Calculated properties

[GGA-PBEsol] BaLaNO [R3m], -0.8% equibiaxial strain in (0001): volume = 19.2 Å³/atom